Calculated properties

At the r2SCAN level, PtSi₂Zr₆ in P6̄2m shows a states at the Fermi level per eV per atom of its element (Zr 4d) of 1.02, a states at the Fermi level per eV per atom of its element (Pt 5d) of 0.21 and a states at the Fermi level per eV per atom of its element (Si 3p) of 0.14.
According to r2SCAN, Ir₄La₃Zn₇ in C2/m has a colour CIELAB (L*) of 80, a colour CIELAB (a*) of 0.00, a colour CIELAB (b*) of 2 and a colour CIELAB (C*) of 2.
According to HSE06, Cs₂Nb₃NpO₁₂ in R3̄m has a theoretical least direct gap of 2.55 eV, a theoretical band gap with spin-orbit coupling of 2.23 eV and a theoretical least direct gap with spin-orbit coupling of 2.23 eV.
According to r2SCAN+rVV10, CuPaTe₃Tl in Cmcm has a largest spin moment within a sphere of 1.06 μB and a best other order less best altermagnet of -4.4 meV per magnetic atom.
According to r2SCAN, Y2Ni3Cu in P63/mmc has a unscreened plasma energy of free electrons of 3.21 eV, a least unscreened plasma energy over polarisations of 2.85 eV, a lowest plasmon of 11.07 eV, a plasmonic quality −ε1/ε2 at 633 nm of 0.30, a sunlight absorbed by an opaque piece of 37 % and a daylight through a 10 nm film of 19 %.
According to r2SCAN+rVV10, C₁₄H₁₄O₂Se₂ in P1̄ has a hole mass (at 14° from [10−1]) of 1.7 m_e, a hole mass (at 9° from b) of 6.8 m_e and a hole mass (at 17° from [101]) of 19 m_e.
At the r2SCAN level, Sr2BiAlS5 in Cmc21 shows a shear modulus of 25.2 GPa, a Young's modulus of 64.5 GPa, a Poisson ratio of 0.28, a density of 4.28 g/cm³, a hydrostatic bulk modulus of 47.9 GPa and a universal anisotropy index of 0.68.
According to HSE06, S₇SeTa₃W in R3m has a theoretical band gap of 0.00 eV.